Simulation summary

Crystal & Case & Functional & Remark & Unsigned energy difference of the defect between the two domains [eV] \\
\hline
Al substituting for Hf at the 180° domain wall on (100) in ferroelectric orthorhombic (Pca2_1) Hf₀.₅Zr₀.₅O₂ & tetragonal distortion pattern retained, polar layers in registry, alternating (001) cation planes, q = -1, defect at fractional coordinates (0, 0, 0) of the nonpolar parent, 51 Å² of wall per defect & r2SCAN+rVV10 & not checked against measurements; the two domains differ here, though by symmetry they shouldn't; uncorrected for its images' field, which can attract the wall & 0.033 \\